Simulation summary

[PBE0-D3(BJ)//ωB97X-D3(BJ)] gaseous SiF, name: fluorosilylidyne radical (remark: this method's mean absolute error is over its lab check's limit): adiabatic electron affinity = 0.95 eV
[B2GP-PLYP-D3(BJ)//ωB97X-D3(BJ)] gaseous SiH(NEt2), name: (diethylamido)hydridosilicon (remark: not checked against measurements; more diffuse functions might bind the anion more): adiabatic electron affinity = 0.02 eV, anion vertical detachment energy = 0.07 eV